Calculations on Ba2F3Cl [R3m] with GGA-PBEsol yield a lowest optical phonon frequency at Γ (imaginary shown as negative) of 49.23 cm^-1, an average high-frequency dielectric constant of 2.517, a long-wavelength refractive index n$_∞$ averaged over polarisation directions of 1.587 and a linear birefringence (e-ray index minus o-ray index) of -0.006. With revPBE, we obtain for Sn$_2$CGe [No. 160] (under biaxial strain of +2.25% in the (0001) plane) a density of states within about 0.2 eV of the Fermi energy of 0.161 states/eV per atom and an average electron speed at the Fermi level of 4.120 10⁵ m/s. Calculations on GaAlSb2 [R3m] with GGA-PBEsol (remark: doubtful: the gap is so narrow that the bands may be inverted) yield a hole effective mass (harmonic mean over directions) of 0.225 mₑ. Calculations on SrMgSeTe [No. 160] with LDA (VWN) yield a m$_e$* of 0.15 mₑ. Calculations on Mg$_3$CdGe$_4$O$_8$ [No. 6] with r2SCAN+rVV10 (remark: doubtful: it includes the strain energy of another functional's geometry) yield a formation energy per atom of -1.7 eV atom⁻¹. With MACE-MPA-0 (machine-learned potential), we obtain for LiSbS$_2$ [No. 15] a formation energy per atom of -0.7 eV atom⁻¹. Calculations on ordered Ga$_{0.5}$Al$_{0.5}$ [No. 166] (under biaxial strain of +1.5% in the (10$\bar{1}$0) plane) with GGA-PBEsol (remark: doubtful) yield a strain energy per atom of 1.099 meV atom⁻¹. Calculations on Cu2GeSiO6 [R3] with LDA (remark: doubtful: it includes the strain energy of another functional's geometry) yield a formation energy per atom of -1.7 eV atom⁻¹. With GGA-PBE, we obtain for Li$_2$CdMn$_3$O$_8$ [No. 166] ((11$\bar{2}$0)-plane biaxial strain: +3%, cell clamped out of plane) a maximum atom-resolved spin moment of 2.522 μB and a mean biaxial stress (tension positive) of 5.628 GPa. With LDA, we obtain for Pb$_2$TiSnO$_6$ [No. 225] (under uniaxial strain of -2% in the [110] direction) a computed lowest direct band-gap energy E$_{dir}$ of 2.317 eV. With r²SCAN, we obtain for rock-salt CaTe [No. 225] (under uniaxial strain of -1% in the [001] direction) a strain energy per atom of 0.958 meV atom⁻¹ and an applied uniaxial stress (σ > 0 for tension) of -0.921 GPa. With GGA-PBE, we obtain for Ti$_3$Nb$_2$WN$_6$ [No. 65] (remark: doubtful: it includes the strain energy of another functional's geometry) a formation energy per atom of -1.2 eV atom⁻¹. Calculations on Ca6SiGeN2 [Fm-3m] with r²SCAN yield a formation energy per atom of -0.8 eV atom⁻¹. With PBE+D3, we obtain for ordered InSe$_{0.5}$S$_{0.5}$ [No. 160] a computed lowest direct band-gap energy E$_{dir}$ of 0.427 eV. With GGA-PBE, we obtain for MoNi$_2$Sn [No. 225] (under biaxial strain of +0.5% in the (001) plane) a density of states within about 0.2 eV of the Fermi energy of 1.003 states/eV per atom, an average electron speed at the Fermi level of 2.327 10⁵ m/s, a spin polarisation near the Fermi level of 36.93 % and a maximum atom-resolved spin moment of 0.844 μB. Calculations on PtSi [P63/mmc] (at 12 GPa) with GGA-PBEsol yield a computed E$_{gap}$ of 0.0 eV. As measured, PtSi (phase not stated) at ambient pressure has a band gap of 0 eV (metallic, no gap). Calculations on Tl2Y2S3O [Pm] (-2% biaxial strain in the (001) plane) with GGA-PBEsol yield a m$_e$* of 0.63 mₑ. With PBE0+D3(BJ)-ATM, we obtain for AlGaV$_2$Se$_8$ [No. 5] (under biaxial strain of +0.75% in the (001) plane) a computed E$_{gap}$ of 1.6 eV. With GGA-PBE, we obtain for Pb$_2$HfZrO$_6$ [No. 123] (with the lattice vectors of Pb$_2$HfTiO$_6$) a mean nearest-neighbour distance of 2.195 angstrom and an average distance from the Zr site to its 6 nearest neighbors of 2.037 angstrom. Calculations on MgSnO$_3$ [No. 155] with LDA yield a computed E$_{gap}$ of 2.3 eV. In the lab, MgSnO3 (phase not stated) shows an optical gap of 3.38 eV (film, direct allowed, spray-deposited from 1:1 Mg:Sn solution, annealed at 500 C, Tauc plot). Calculations on Lu [P63/mmc] with GGA-PBEsol yield a density of states within about 0.2 eV of the Fermi energy of 1.626 states/eV per atom. Calculations on ordered Ge$_{0.9}$Si$_{0.1}$ [No. 160] (under biaxial strain of +1.5% in the (10$\bar{1}$0) plane) with GFN1-xTB (tight binding) yield an average volume per atom of 25 Å³/atom. Calculations on Sc$_2$ZrN$_2$S$_2$ [No. 187] with GGA-PBE yield a hole effective mass (harmonic mean over directions) of 0.247 mₑ. Calculations on ordered Sn$_{0.1}$Si$_{0.9}$ [No. 82] with r²SCAN yield a volumetric mass density of 2.896 g/cm3, a mean nearest-neighbour distance of 2.377 angstrom, an a of 8.762 angstrom, a c lattice constant of 5.549 angstrom and an average distance from the Sn site to its 4 nearest neighbors of 2.571 angstrom.